low-density amorphous InGaZnO4 (5.24 g/cm³), Ga atom (neighbours O at 1.80, 1.86 and 1.88 Å; H at 1.65 Å; nearest metal Zn at 2.99 Å; 1.65 Å from the defect) at an O vacancy holding one H (charge +1; as H on metal; the missing O was bonded to 2 Ga and 1 Zn; nearest metals Ga at 1.7 Å, Ga at 1.8 Å, Zn at 3.4 Å, Ga at 3.9 Å and In at 3.9 Å); r2SCAN ΔSCF (remark: not checked against measurements; a learned potential made the glass; without the cell's charged background, about 0.2 eV higher per unit of positive charge); core-level Ga 2p binding-energy shift (relative to its element's mean in the defect-free film): 0.17 eV